DFT results

At the optB88-vdW level, W2MoSe6 (P-6m2, No. 187) (at 1.5 GPa) (remark: doubtful) shows a mean electron mass of 0.59 m_e.
According to DFT-PBEsol, Cd2As3I (C2/c, No. 15) (+2% (010) biaxial strain, out-of-plane dimension fixed) has a mean electron mass of 0.25 m_e.
At the DFT-PBEsol level, Sr5Bi2OTe (P4/mmm) (at 3 GPa) shows a mean electron mass of 0.16 m_e.
According to DFT-r2SCAN, NaLaZr2O6 (P4/mmm, No. 123) (remark: doubtful) has a mean electron mass of 0.62 m_e.
At the DFT-HSE06 level, Ag2CdSnSe2Te2 (C2) shows a mean electron mass of 0.08 m_e.
At the DFT (LDA) level, Ga2F3 (C2/m) shows a mean electron mass of 0.66 m_e.
At the DFT-r2SCAN level, SiSb4Se7 (P-3m1) (remark: doubtful: the gap is so narrow that the bands may be inverted) shows a mean electron mass of 0.15 m_e.
At the rVV10 level, VS2H (R3m) (+3% uniaxial strain along [1-100]) (remark: doubtful) shows a mean electron mass of 1.23 m_e.
According to rMS-RPBEl, YSc4GaN6 (P3m1, No. 156) has a mean electron mass of 0.30 m_e.
According to LAK, Pb3ZrSn2O9 (Cm) (remark: doubtful) has a mean electron mass of 0.40 m_e.
According to DFT (LDA), AgNCO (R3m, No. 160) (using the NaNCO cell parameters) has a mean electron mass of 0.65 m_e.
At the DFT-HSE06 level, BeP2 (P21/c, No. 14) (at 5 GPa) (remark: doubtful) shows a mean electron mass of 0.39 m_e.
According to DFT-HSE06, rock-salt BaO (Fm-3m) (+1.5% shear strain between [001] and [110]) (remark: doubtful) has a mean electron mass of 0.49 m_e. As measured, unstrained BaO (phase not stated) has an electron mass of 0.86 m_e (500 to 700 K, polaron, Hall mobility).
According to DFT-HSE06, Ba2GaNbO6 (P4/mmm) (remark: doubtful) has a mean electron mass of 0.44 m_e.
At the rVV10 level, C3HClTe3 (P21/c, No. 14) (at 2 GPa) shows a mean electron mass of 0.75 m_e.
At the DFT-r2SCAN level, Sn2HfGe3Se12 (P1) shows a mean electron mass of 1.73 m_e.
According to DFT-r2SCAN, CdMgSeTe (R3m, No. 160) has a mean electron mass of 0.16 m_e.
At the rVV10 level, C16H10ZnN4O2 (P-1, No. 2) (at 3 GPa) (remark: doubtful) shows a mean electron mass of 4.46 m_e.
At the DFT-r2SCAN level, Ca2ScSbO6 (Fm-3m, No. 225) shows a mean electron mass of 0.40 m_e.
According to DFT-PBEsol, In2AlPAs2 (Pm, No. 6) has a mean electron mass of 0.04 m_e.
At the DFT-PBEsol level, Cd2Zn3Se5 (I-4m2, No. 119) (+3.6% (001) biaxial strain) shows a mean electron mass of 0.07 m_e.
At the SCAN+rVV10 level, ZrS3 (P21/m) (-2.25% uniaxial strain along [001], other dimensions held) shows a mean electron mass of 0.77 m_e.
At the DFT-HSE06 level, Na2MgZrSeS3 (Pm, No. 6) shows a mean electron mass of 0.51 m_e.
At the DFT-r2SCAN level, SrS3 (P-421m) shows a mean electron mass of 0.65 m_e.
According to HLE17, double perovskite Sr2CoNbO6 (Fm-3m, No. 225) (remark: doubtful) has a mean electron mass of 0.52 m_e.
According to rVV10, C4O2S4 (P21/c, No. 14) has a mean electron mass of 2.91 m_e.
According to DFT-r2SCAN, YCuS2 (C2/m, No. 12) (using the YCuSe2 cell parameters) (remark: doubtful) has a mean electron mass of 1.13 m_e.
According to r2SCAN+D3(BJ), BaCuTeF (P4/nmm) (on the lattice of BaCuSeF) has a mean electron mass of 0.33 m_e.
At the DFT-r2SCAN level, HfSiGe2O8 (C2/m, No. 12) shows a mean electron mass of 0.37 m_e.
At the DFT (LDA) level, SnPt2S3Se3 (P3m1) (-2.4% biaxial strain in the (0001) plane) shows a mean electron mass of 0.47 m_e.
According to DFT-r2SCAN, Na3VTe4 (P-43m, No. 215) has a mean electron mass of 2.74 m_e.
At the vdW-DF-C09 level, C8H18N2O4 (C2/m, No. 12) shows a mean electron mass of 2.50 m_e.